Task: estimate the r2SCAN+U+rVV10 result for Ti2Cs3Cl9 in P63/mmc, hexagonal.
Answer: hydrostatic pressure coefficient of the energy gap -18.1 meV/GPa, calculated volume deformation potential of the band gap aV 0.30 eV, calculated direct-gap volume deformation potential aV 0.25 eV, volume dependence of the magnetic moment, ∂ln m/∂ln V 0.07 and bulk modulus under hydrostatic loading 16.4 GPa

Task: estimate the r2SCAN+rVV10 result for IrTaSe4 in Pmn21, orthorhombic.
Answer: hydrostatic pressure coefficient of the energy gap -45.5 meV/GPa, calculated volume deformation potential of the band gap aV 1.56 eV, calculated direct-gap volume deformation potential aV 0.90 eV and bulk modulus under hydrostatic loading 34.3 GPa

Task: estimate the r2SCAN+rVV10 result for TaAg3Se3S in R3m, rhombohedral.
Answer: hydrostatic pressure coefficient of the energy gap 33.4 meV/GPa, calculated volume deformation potential of the band gap aV -0.81 eV, calculated direct-gap volume deformation potential aV 0.77 eV and bulk modulus under hydrostatic loading 24.2 GPa

Q: What does r2SCAN+U give for Ni2MgO4 in I41/amd, tetragonal?
A: The hydrostatic pressure coefficient of the energy gap is 0.0 meV/GPa, the calculated volume deformation potential of the band gap aV is 0.00 eV, the calculated direct-gap volume deformation potential aV is -0.05 eV, the volume dependence of the magnetic moment, ∂ln m/∂ln V is 0.98 and the bulk modulus under hydrostatic loading is 168 GPa.

Q: What does DFT (r2SCAN) give for Ti3HfBa4O12 in I4mm, tetragonal?
A: The hydrostatic pressure coefficient of the energy gap is 12.3 meV/GPa, the calculated volume deformation potential of the band gap aV is -1.85 eV and the bulk modulus under hydrostatic loading is 151 GPa.

Q: What does r2SCAN+U give for FeSO3 in R-3, rhombohedral?
A: The hydrostatic pressure coefficient of the energy gap is 8.3 meV/GPa, the calculated volume deformation potential of the band gap aV is -0.64 eV, the volume dependence of the magnetic moment, ∂ln m/∂ln V is 0.03 and the bulk modulus under hydrostatic loading is 76.6 GPa.

Task: estimate the DFT (r2SCAN) result for RhAuTeO6 in P-31c, trigonal.
Answer: hydrostatic pressure coefficient of the energy gap 17.1 meV/GPa, calculated volume deformation potential of the band gap aV -2.23 eV, calculated direct-gap volume deformation potential aV -2.23 eV, volume dependence of the magnetic moment, ∂ln m/∂ln V -1.53 and bulk modulus under hydrostatic loading 130 GPa

Task: estimate the r2SCAN+U result for VBaOF4 in Pca21, orthorhombic.
Answer: hydrostatic pressure coefficient of the energy gap -13.0 meV/GPa, calculated volume deformation potential of the band gap aV 0.71 eV, calculated direct-gap volume deformation potential aV 0.52 eV, volume dependence of the magnetic moment, ∂ln m/∂ln V 0.19 and bulk modulus under hydrostatic loading 55.0 GPa

Task: estimate the r2SCAN+rVV10 result for Ba2GaBiO in P21/m.
Answer: hydrostatic pressure coefficient of the energy gap -23.0 meV/GPa, calculated volume deformation potential of the band gap aV 0.81 eV, calculated direct-gap volume deformation potential aV 1.03 eV and bulk modulus under hydrostatic loading 35.4 GPa

Task: estimate the r2SCAN+rVV10 result for In2ZnTeS3 in P1, triclinic.
Answer: hydrostatic pressure coefficient of the energy gap 24.1 meV/GPa, calculated volume deformation potential of the band gap aV -0.94 eV, calculated direct-gap volume deformation potential aV -0.94 eV and bulk modulus under hydrostatic loading 38.9 GPa

Q: What does DFT (r2SCAN) give for CuNdS2 in P21/c, monoclinic (remark: 4f levels left out)?
A: The hydrostatic pressure coefficient of the energy gap is 3.9 meV/GPa, the calculated volume deformation potential of the band gap aV is -0.31 eV, the calculated direct-gap volume deformation potential aV is -0.31 eV and the bulk modulus under hydrostatic loading is 79.8 GPa.

Task: estimate the r2SCAN+rVV10 result for InGdBa3S6 in R-3c, rhombohedral.
Answer: hydrostatic pressure coefficient of the energy gap 56.0 meV/GPa, calculated volume deformation potential of the band gap aV -3.04 eV, volume dependence of the magnetic moment, ∂ln m/∂ln V 0.01 and bulk modulus under hydrostatic loading 54.3 GPa